Computed values

gas-phase dipolar dissociation e⁻ + W(CO)₄(N₂) → W(CO)₃(N₂)⁻ + CO⁺ + e⁻ by ωB97M-V//ωB97X-D3(BJ) (remark: not checked against measurements) → thermochemical threshold energy at 0 K 14.32 eV
a-SiO₂ with a surface OH coverage of 4.1 per nm², tetrakis(dimethylamido)zirconium adsorbed on a full inhibitor layer of acetic acid (bound by AcOH + OH* → C2H3O2* + H2O; 3.4 per nm²), 1.45 nm² cell by r2SCAN+rVV10 (remark: one patch of a glass that a learned potential made; the slab has a lower form) → shortest distance from the molecule's Zr to an inhibitor's O 2.38 Å, height of the precursor's Zr above the undisturbed layer's top heavy atom 0.3 Å, net Bader charge of the adsorbed molecule 0.05 e
Cl-covered Ru(0001) at a coverage of 4.0 Cl atoms/nm², starting from the clean surface, 0.76 nm² cell by rev-vdW-DF2//r2SCAN+rVV10 (remark: r2SCAN+rVV10 missed its lab check on level shifts) → work function 5.06 eV, change in work function from the unmodified surface -0.17 eV
anti-NiAs-type RhB, r2SCAN structure by PBEsol → ballistic conductance per area (across the (0001) plane) 0.495 ×10¹⁵ S/m², ballistic conductance per area (across the (10-10) plane) 0.354 ×10¹⁵ S/m², ballistic conductance per area (across the (11-20) plane) 0.361 ×10¹⁵ S/m², ballistic conductance per area (across the (10-11) plane) 0.427 ×10¹⁵ S/m²
non-crystalline SiO₂ with 1 mol of OH per 6 mol of Si (simulation cell Si₃₆O₇₅H₆), one Ar atom, at one cell's bottleneck, in a ring of 12 Si and 12 O atoms, centred 2.28 Å from the nearest atom of the undisturbed glass, closest contact Ar to O 2.77 Å by r2SCAN+rVV10 (remark: not checked against measurements; the glass is a bond-switching model) → barrier to permeation (highest point of the easiest path through the glass, relative to the free gas) 0.39 eV, barrier to diffusion (highest point of the easiest path through the glass, relative to the lowest site) 0.69 eV, zero-point correction to the barrier to permeation 0.02 eV
amorphous oxide with a metal composition of In:Ga:Zn = 1:3:6, O atom (neighbours Ga at 1.79 Å (which has 4 O), Zn at 1.89 Å (4 O), Zn at 1.97 Å (5 O)), defect-free, quenched sample 2, 1 eV broadening, energy scale calibrated to ZnO's measured peak by LAK with a full core hole on r2SCAN geometries (remark: not checked against measurements; a learned potential made the glass) → peak cross-section of the O K-edge absorption (the only peak) 1.24 Mb
the aqueous cleavage of the Si-O bond of SiF3-OSi(OH)3 (a cluster model of SiO2) by H2PO4⁻, 3 further explicit waters, etchant at 1 mol/L, associative path by LC-ωPBE-D3(BJ)/SMD//B3LYP-D4 (remark: this method missed its lab check; no saddle was found, so a constrained structure stands in for it) → Gibbs energy of the first transition state relative to the separated reactants (Si-O forms, 25 °C) 0.5 kJ/mol
tetragonal (P42/nmc) ZrO2 with Pr on 6.25% of the cation sites and compensating vacancies on 1.56% of the O sites, stress-free, one quasi-random Zr30Pr2O63 cell by HSE06 (remark: not checked against measurements) → shortest edge of the pseudocubic cell 5.111 Å, middle edge of the pseudocubic cell 5.111 Å, longest edge of the pseudocubic cell 5.222 Å
clean (100)-oriented tungsten surface, one impact of a neutral 25 eV He atom, incident along the normal, on a line that passes 0.53 Å from W at the top and 1.73 Å from W 1.5 Å below the top, slab at 0 K by r2SCAN molecular dynamics (remark: not checked against measurements; one trajectory, not a mean) → number of the slab's bonds left broken 0.00
gas-phase dissociative ionization e⁻ + SiCpH → SiCp + H⁺ + 2 e⁻ by CCSD(T)//ωB97X-D3(BJ) (remark: not checked against measurements) → thermochemical threshold energy at 0 K 16.72 eV
peroxide defect formed by hole self-trapping (charge state +2) in amorphous In-Ga-Zn-O (In:Ga:Zn = 1:4:1), on atoms within a few Å of an O site at the top of the valence band, originally bonded to Ga at 1.90 Å, Zn at 1.91 Å, Zn at 1.98 Å, Fermi level at the conduction band minimum, against the perfect film by HISS (remark: a learned potential made the glass; not checked against measurements, and a related check on crystals missed; one site in one model; includes a lasting rearrangement of the glass) → formation energy (charge +2) 5.54 eV
gadolinium-doped HfO₂ in the polar Pca2_1 phase, Gd on 6.25% of cation sites with compensating V_O on 1.56% of O sites, (111) film at -1% biaxial strain, one quasi-random Hf30Gd2O63 cell, single domain, axis 1 the long one and 3 along the polarization as counted from fluorite by r2SCAN+rVV10 → clamped-ion piezoelectric constant e33 0.59 C/m², internal-strain part of the piezoelectric constant e33 -2.09 C/m², clamped-ion elastic constant C33 453 GPa
clean surface of InGaZnO₄ in the amorphous phase, Cl atom (bonded to Ti, and to Ga of the surface) of intact adsorbed TiCl4, coverage 0.86 per nm² by HSE06 ΔSCF on r2SCAN+rVV10 geometries (remark: not checked against measurements; one small patch, and a learned potential made the glass) → core-level Cl 2p3/2 binding-energy shift (relative to Cl bonded to Ti in gaseous TiCl4) -1.25 eV
AlH₂(N(CH₃)₂) on the (110) surface of molybdenum by rev-vdW-DF2 (remark: this method missed its lab check on binding energies) → harmonic free energy of adsorption at 10 Pa (200 °C) -1.80 eV, harmonic free energy of adsorption at 10 Pa (300 °C) -1.52 eV, harmonic free energy of adsorption at 10 Pa (400 °C) -1.24 eV
cyclic C(CHCH₃)CHCHCHCH adsorbed on the Ir(211) surface by RPBE//rev-vdW-DF2 (remark: the same calculation in rev-vdW-DF2 missed its lab check) → adsorption energy (negative if bound) -2.12 eV, formation energy (against CH4(g) and H2(g)) 6.91 eV
Al (Fm-3m), under a constant hydrostatic pressure of 8 GPa, in shear on (111) along [11-2], other stresses relaxed, stress and strain counted from the hydrostatic state by PBEsol (remark: not checked against measurements; in r2SCAN an instability sets in before the peak) → ideal shear strength (first peak of the true stress) 4.59 GPa, engineering shear strain at the peak stress 18.8 %
insertion reaction TaF₅ + SiH₂ → Ta(SiH₂F)F₄ in the gas phase by PBE0-D3(BJ)//ωB97X-D3(BJ) (remark: the same calculation in ωB97M-V missed its lab check on transition metals' reaction enthalpies) → reaction enthalpy at 298 K -186.2 kJ/mol
reaction Si(CH3)2(N(C(CH3)(NCH(CH3)2))(CH(CH3)2))* → iPr-amd* + Si(CH3)2* on Cu(111), iPr-amd: N,N'-diisopropylacetamidinate by harmonic transition-state theory on r2SCAN+rVV10//rev-vdW-DF2 (remark: the same calculation in rev-vdW-DF2 missed its lab check on barriers) → log10 of the forward rate constant in s⁻¹ (200 °C) 6.6, log10 of the forward rate constant in s⁻¹ (300 °C) 7.7, log10 of the forward rate constant in s⁻¹ (400 °C) 8.5, log10 of the backward rate constant in s⁻¹ (300 °C, per site at unit coverages) 7.4
Si₃₆N₂₂C₂₈H₅₄ model of a-SiCN:H at 39 at% H, reaction Si-N + HCl → Si-Cl + H-N of one molecule with one Si-N bond, at one 1.77 Å bond picked for a low transition state, with the attacked Si bonded to 1 H, 1 N and 2 C, and the leaving N to 1 H and 2 Si at angles of 114° and 121° to the bond by r2SCAN+rVV10 (remark: the glass is a bond-switching model) → calculated gap of the cell at Γ (before the molecule comes) 3.94 eV, calculated gap of the cell at Γ (with the molecule beside it, before it reacts) 3.95 eV, calculated gap of the cell at Γ (in the product) 4.06 eV
Al(C₂H₅)₃ on Al-terminated θ-CuAl₂(001) with 8.2 preadsorbed Cl atoms per nm², 1.46 nm² cell by optB88-vdW//rev-vdW-DF2 (remark: a rough estimate, and no saddle) → energy to press the molecule through the layer, relative to the gas -0.09 eV
amorphous oxide with a metal composition of In:Ga:Zn = 3:1:1, O atom (bonded to 1 In and 2 Ga at 1.88 to 2.05 Å), defect-free, quenched sample 1 by r2SCAN with semicore states (remark: such values missed their lab check; a learned potential made the glass) → quadrupole coupling C_Q of ¹⁷O 3.33 MHz
amorphous oxide with a metal composition of In:Ga:Zn = 10:1:1, Ga atom (bonded to 4 O; 3.84 Å from the defect) at an O vacancy (charge 0; the missing O was bonded to 3 In; nearest metals In at 1.4 Å, In at 2.1 Å, In at 2.2 Å, In at 3.2 Å and In at 3.6 Å) by r2SCAN (remark: such values missed their lab check; a learned potential made the glass) → quadrupole coupling C_Q of ⁷¹Ga -10.7 MHz, field-gradient asymmetry η 0.08
Pca2_1 Hf₀.₅Zr₀.₅O₂ (001) slab in vacuum (6 cation layers), polar axis c, Hf and Zr in alternate planes, 1×2 cell, with 2 × (OH⁻ added on the positive face and H⁺ added on the negative face), doped with 1 La for Hf and 1 interstitial H per 53 Å² cell, dopants in the outermost cation layer at the polarization's positive face by r2SCAN on r2SCAN+rVV10 geometries (remark: the same calculation in r2SCAN+rVV10 missed its lab check; includes a lasting rearrangement of the host with the dopants in the middle) → segregation energy from the film's middle (negative if favorable) -1.956 eV per La
amorphous oxide with a metal composition of In:Ga:Zn = 1:1:4, O atom (bonded to 1 In and 3 Zn; 2.80 Å from the defect) at an O vacancy holding two H (charge 0; as two H on metals; the missing O was bonded to 4 Zn; nearest metals Zn at 1.9 Å, Zn at 2.0 Å, Zn at 2.1 Å, Zn at 2.1 Å and Zn at 3.7 Å) by LAK on r2SCAN geometries (remark: such values missed their lab check; a learned potential made the glass; includes a lasting rearrangement of the glass) → quadrupole coupling C_Q of ¹⁷O -1.37 MHz